DFT results

With r2SCAN, we obtain for CeTh3O8 (space group C2/m) a G of 89 GPa and an elastic modulus (E) of 231 GPa.
With r2SCAN+rVV10, we obtain for Al9InMg5Te20 (space group I-4, no. 82) a G of 17 GPa and an elastic modulus (E) of 44 GPa.
Calculations on InPt2Sc2 (space group P42/mnm, no. 136) with PBEsol yield a G of 43 GPa and an elastic modulus (E) of 115 GPa.
With r2SCAN+rVV10, we obtain for InN5Sc4 (space group R-3m, no. 166) a G of 147 GPa and an elastic modulus (E) of 359 GPa.
Calculations on O9V4 (space group Pbcn, no. 60) with r2SCAN+U yield a G of 33 GPa and an elastic modulus (E) of 77 GPa.
Calculations on GeHf2Sc2Se8 (space group C2/m, no. 12) with r2SCAN yield a G of 30 GPa and an elastic modulus (E) of 73 GPa.
Calculations on Sc2Fe3Co (space group P63/mmc) with r2SCAN yield a G of 74 GPa and an elastic modulus (E) of 184 GPa.
With r2SCAN, we obtain for C5HfNbTaTi2 (space group Cm, no. 8) a G of 212 GPa and an elastic modulus (E) of 510 GPa.
With r2SCAN+rVV10, we obtain for Li29MgZnO(CN2)15(NH2) (space group Cm) a G of 14 GPa and an elastic modulus (E) of 38 GPa.
Calculations on SbSc2Se (space group Pnma, no. 62) with r2SCAN yield a G of 47 GPa and an elastic modulus (E) of 117 GPa.
Calculations on Nb5Os2W (space group R-3m, no. 166) with r2SCAN yield a G of 115 GPa and an elastic modulus (E) of 300 GPa.
Calculations on Au2F8Mg (space group P21/c, no. 14) with r2SCAN yield a G of 17 GPa and an elastic modulus (E) of 40 GPa.
With r2SCAN+U+rVV10, we obtain for Co16MoO37Te7 (space group P1, no. 1) a G of 30 GPa and an elastic modulus (E) of 78 GPa.
Calculations on Sc2TaC2Br (space group P63/mmc) with r2SCAN yield a G of 90 GPa and an elastic modulus (E) of 221 GPa.
Calculations on GaIr3Sr2 (space group R-3m, no. 166) with r2SCAN yield a G of 49 GPa and an elastic modulus (E) of 131 GPa.
Calculations on PrFeB4 (space group I4/mmm) with r2SCAN yield a G of 145 GPa and an elastic modulus (E) of 341 GPa.
Calculations on Y2Al2C3 (space group C2/m) with r2SCAN yield a G of 80 GPa and an elastic modulus (E) of 195 GPa.
Calculations on NaSr2Ir6B6 (space group Fddd) with r2SCAN yield a G of 69 GPa and an elastic modulus (E) of 184 GPa.
With r2SCAN+rVV10, we obtain for BiLaS (space group P4/nmm, no. 129) a G of 42 GPa and an elastic modulus (E) of 104 GPa.
With r2SCAN, we obtain for Li2NaO4Ta (space group C2/c, no. 15) a G of 50 GPa and an elastic modulus (E) of 123 GPa.
With r2SCAN+rVV10, we obtain for HIn2K5LiNS5 (space group P1, no. 1) a G of 11 GPa and an elastic modulus (E) of 28 GPa.
Calculations on O2Os2Ti5 (space group I4/mmm, no. 139) with r2SCAN yield a G of 138 GPa and an elastic modulus (E) of 345 GPa.
Calculations on Pt8Si8Ti7Zn (space group F-43m, no. 216) with r2SCAN yield a G of 44 GPa and an elastic modulus (E) of 122 GPa.
Calculations on ZrTiNi6 (space group P63/mmc) with r2SCAN yield a G of 97 GPa and an elastic modulus (E) of 251 GPa.
Calculations on Ge7Pd16Sc6 (space group Fm-3m, no. 225) with r2SCAN yield a G of 54 GPa and an elastic modulus (E) of 143 GPa.
Calculations on CuSi7W4 (space group P4mm, no. 99) with r2SCAN yield a G of 141 GPa and an elastic modulus (E) of 351 GPa.
With r2SCAN, we obtain for VZn (space group Cmme, no. 67) a G of 67 GPa and an elastic modulus (E) of 175 GPa.
Calculations on Ag3Au15Ba3Cs2 (space group R3m, no. 160) with r2SCAN+rVV10 yield a G of 15 GPa and an elastic modulus (E) of 39 GPa.
Calculations on GeNdNi (space group Pnma, no. 62) with r2SCAN yield a G of 44 GPa and an elastic modulus (E) of 113 GPa.
Calculations on MnO7V2 (space group P21, no. 4) with r2SCAN+U yield a G of 29 GPa and an elastic modulus (E) of 73 GPa.
Calculations on Ca2H2O2PtS2 (space group C2/m, no. 12) with r2SCAN yield a G of 16 GPa and an elastic modulus (E) of 43 GPa.
Calculations on Ca3MgO16Te4 (space group P2, no. 3) with r2SCAN yield a G of 46 GPa and an elastic modulus (E) of 119 GPa.